First-principles data

Q: What does r2SCAN+rVV10 give for MnGeS₃ (space group P2₁/c, monoclinic)?
A: The layer thickness between outermost nuclei is 7.94 Å, the layer spacing in the crystal is 8.55 Å and the shortest contact between layers is 3.58 Å.

Q: What does r2SCAN with HSE06 band edges give for an aluminum substitutional on hafnium (Al_Hf) in Hf₃O₃N₂ (space group Cm, monoclinic) (site 2a at 0 0 0) (remark: further charges may be stable)?
A: The transition level above valence band (0/-1) is 0.48 eV and the transition level below conduction band (0/-1) is 3.94 eV.

Task: estimate the HSE result for the (110) surface of CaAlSiO4F (space group C2/c) (ending in SiO over O, from the bulk band edges).
Answer: electron affinity 3.1 eV

Task: estimate the HSE result for the scandium-gallium pair (Sc_Ga–Gaᵢ) in alpha-GaN (remark: Sc_Ga–Ga_i(+1) has rearranged away from the named sites).
Answer: metastable transition level above valence band (+2/+1) 2.38 eV and metastable transition level below conduction band (+2/+1) 0.82 eV

Q: What does HSE give for the magnesium-silicon pair (Mg_Hf–Si_Hf) in HfO₂ (space group Pca2₁, orthorhombic)?
A: The metastable transition level above valence band (-1/-2) is 1.40 eV and the metastable transition level below conduction band (-1/-2) is 4.68 eV.

Task: estimate the r2SCAN+rVV10 result for Ga₂NpF₆ (space group P3̄m1, trigonal).
Answer: energy above hull 288 meV/atom, cohesive energy 4.71 eV/atom and density 4.56 g/cm³

Q: What does HSE give for a random alloy of (Bi₀.₉₅₈₅Fe₀.₀₄₁₅)₂S₃ (space group Pnma, orthorhombic)?
A: The computed band gap is 1.6 eV.

Q: What does r2SCAN+U give for β-CaCr₂O₄(001) (top layer O, then CaO, from the bulk band edges)?
A: The electron affinity is 2.3 eV.

Q: What does r²SCAN give for the (11-20) surface of Y2Ni12As7 (space group P-6) (ending in Ni (out of Ni2As) over Ni and, on the other side, ending in NiAs (out of Ni2As) over NiAs)?
A: The mean surface energy is 1.34 J/m² and the mean tensile surface stress averaged over directions is 1.2 N/m.

Q: What does r2SCAN with HSE06 band edges give for an interstitial hydrogen atom (Hᵢ) in Cu₂InGaO₄ (space group P3̄m1, trigonal) (in the growth that favours it most)?
A: The formation energy with Fermi level at valence band top (charge +1) is 0.56 eV.

Q: What does DD-RSH-CAM give for a selenium vacancy defect (Vac_Se) in LiMg₂InSe₄ (space group Pmn2₁, orthorhombic) (site 4b at 0.25 0.33 0.12) (remark: further charges may be stable)?
A: The transition level above valence band (+2/0) is 2.03 eV and the transition level below conduction band (+2/0) is 1.88 eV.

Q: What does HSE give for Be on C's site next to interstitial C in C (space group Fd-3m)?
A: The binding energy (positive if they attract) (Be_C(-2) + C_i(0) → Be_C–C_i(-2)) is 0.85 eV.